{"formula": "fourfold vacancy beside La in polar HfO2 at Δμ(O) = −3 eV", "xc": "Our DFT code (r2SCAN, Freysoldt)", "remark": "Fermi level 2 eV below the conduction edge", "E^f [eV]": 3.40}
{"formula": "ZrO2 with a three-coordinate fluorine atom neighboring germanium and lanthanum at chemical potential Δμ(O) = −3.1 eV", "xc": "VASP (PBEsol, Makov-Payne)", "remark": "Fermi level 2 eV below the conduction edge", "E^f [eV]": 1.04}